Calculated properties

## α-cristobalite SiO2(101) with 4.9 F per nm², ligand transfer F* + CH3OH → OCH3* + HF, which hands OCH3 to a top Si atom (originally bonded to 3 O and 1 F), 1.63 nm² cell
ωB97M-V//r2SCAN+rVV10 with a CCSD(T) cluster correction results
remark: not checked against measurements
adsorption energy before reaction (negative if bound): -0.43 eV
reaction energy (from the separated reactants to the separated products): 0.23 eV
reaction energy (from the separated reactants to the adsorbed products, before desorption): -0.05 eV
desorption energy of the gaseous product: 0.28 eV